{"compound": "hafnon (HfSiO4)", "system": "Si on the Hf site, charge +1, spin 1/2, about C1 symmetry, nucleus: O with 1 Si at 1.63 Å and 2 Hf at 2.13 to 2.23 Å, 2.67 Å from the atom with the most spin", "method": "DD-PBE0 on HSE06 geometries", "remark": "a lower, rearranged state exists", "¹⁷O A_iso [MHz]": -5.51, "b(¹⁷O) in A∥ = a + 2b [MHz]": -7.01, "CQ(¹⁷O) [MHz]": -2.59, "Voronoi spin population of the atom [electrons]": 0.037}
{"compound": "amorphous WO3 with 4.1 OH/nm² (model of the native oxide on W)", "system": "reaction [C4H9S]* + MoO2Cl2 → Cl* + [C4H9S]MoO2Cl at a full inhibitor layer of butanethiol (bound by BuSH + OH* → C4H9S* + H2O; 4.1 per nm²), less one molecule per cell,, cell footprint 1.46 nm²", "method": "optB88-vdW//r2SCAN+rVV10", "remark": "not checked against measurements; one patch of a glass that a learned potential made; other bonds change too; the separated products may be too high", "overall energy change of reaction from isolated reactants to isolated products [eV]": 0.42}
{"compound": "conversion of surface-bound Me-amd and H2O2 into surface-bound HMe-amd and OOH on rhodium (111)", "system": "HMe-amd: N,N'-dimethylacetamidine, Me-amd: N,N'-dimethylacetamidinate", "method": "optB88-vdW//rev-vdW-DF2", "remark": "the same calculation in rev-vdW-DF2 missed its lab check; further bonds break past the saddle; the top lies below the separated reactants or products", "ΔE‡ from the separately adsorbed reactants [eV]": -0.03}
{"compound": "Ge-doped wurtzite GaN with Ge on 18.8% of cation sites and charge-compensating vacancies on 6.25% of cation sites", "system": "fully relaxed, single Ga36Ge9N48 SQS, single domain", "method": "r2SCAN+rVV10", "clamped-ion e33 [C/m2]": -0.80, "ion-relaxation contribution to e33 [C/m2]": 1.59, "clamped-ion C33 [GPa]": 461}
{"compound": "amorphous In-Zn oxide (In:Zn = 2:1)", "system": "O atom (bonded to 3 In and 1 Zn; 3.87 Å from the defect) at interstitial H (charge -1; as H on metal; nearest metals Zn at 1.7 Å, In at 2.0 Å, Zn at 2.7 Å, In at 2.8 Å and In at 3.2 Å)", "method": "HSE06 on r2SCAN geometries", "remark": "such values missed their lab check; a learned potential made the glass; usually not the lowest form at this charge", "electric quadrupole coupling constant C_Q of the O-17 nucleus [MHz]": 2.28}
{"compound": "gas-phase reaction Al(N(CH3)2)3 → AlH(N(CH3)2)2 + CH3NCH2", "method": "ωB97M-V//PBE0-D3(BJ)", "remark": "not checked against measurements", "reaction enthalpy at 298 K [kJ mol⁻¹]": 168.2}
{"compound": "clean NiAl(110) slab", "system": "intact adsorbed C2H2, adsorbed at a surface density of 1.08 × 10¹⁴ per cm²", "method": "r2SCAN on r2SCAN+rVV10 geometries", "adsorbate-modified work function [eV]": 4.46}
{"compound": "Al(C2H5)(CH3)(ads) → Al(C2H5)(ads) + CH3(ads) on Al3Ti(110) with Al termination", "method": "harmonic transition-state theory on optB88-vdW//rev-vdW-DF2", "remark": "the same calculation in rev-vdW-DF2 missed its lab check on barriers; no saddle, as the path falls straight to the products", "200 °C forward rate constant, log10(k/s⁻¹)": 11.4, "300 °C forward rate constant, log10(k/s⁻¹)": 11.5, "400 °C forward rate constant, log10(k/s⁻¹)": 11.6, "log10 of the reverse rate coefficient in s⁻¹ per surface site at 300 °C, for unit coverages of the reacting species": 11.5}